Calculated properties

r²SCAN+rVV10//rev-vdW-DF2 run on Ir(C₂H₄)₂(acac) adsorbed on Ir(211) precovered with 7.7 NH per nm², 1.82 nm² cell, acac: acetylacetonate (remark: the same calculation in rev-vdW-DF2 missed its lab check on clean surfaces; it may split as it lands; it binds differently on the clean surface) finished: change in adsorption energy from the clean surface (positive if weaker) = 2.15 eV
RPBE//rev-vdW-DF2 run on O adatom on Ru(101̄5) precovered with 8.9 O atoms per nm², A = 1.69 nm² (remark: the same calculation in rev-vdW-DF2 missed its lab check on clean surfaces; the layer rearranges into a lower form than its reference; the search may have missed a lower arrangement of the layer; the clean surface's cell may differ in width) finished: change in adsorption energy from the clean surface (positive if weaker) = 1.29 eV
rev-vdW-DF2 run on Br-precovered Mo(321) (6.3 Br per nm²) with adsorbed SiH₃SiH₂, A = 1.11 nm² (remark: this method missed its lab check on clean surfaces; the layer rearranges into a higher form than its reference, and a lower one may exist; an adsorbate has partly split; an adsorbed state may be short-lived) finished: change in adsorption energy from the clean surface (positive if weaker) = 1.72 eV
RPBE//rev-vdW-DF2 run on Rh(cyclo[CCH₂CH₂CHCHCH₂CH₂CH]) adsorbed on the Rh(211) surface pre-covered with O at 15.0 atoms per square nanometre, A = 1.07 nm² (remark: the same calculation in rev-vdW-DF2 missed its lab check on clean surfaces; the surface itself rearranges; the search may have missed a lower arrangement of the layer; the clean surface was searched harder than the layer) finished: change in adsorption energy from the clean surface (positive if weaker) = 1.04 eV
optB88-vdW//rev-vdW-DF2 run on adsorbed CH₃ on the Si-terminated tetragonal-phase MoSi₂(112) slab with a preadsorbed (CH₃)₃CN coverage of 2.4 nm⁻², A = 1.65 nm² (remark: the same calculation in rev-vdW-DF2 missed its lab check on clean surfaces; the clean surface's cell may differ in width) finished: change in adsorption energy from the clean surface (positive if weaker) = 0.31 eV